Computed values

amorphous In-Ga-Zn-O (In:Ga:Zn = 1:3:2), O atom (bonded to 1 In and 2 Ga at 1.82 to 2.15 Å), quenched, defect-free, sample ID 5; HSE06 on r2SCAN geometries (remark: such values missed their lab check; a learned potential made the glass); ¹⁷O quadrupolar coupling constant C_Q 5.71 MHz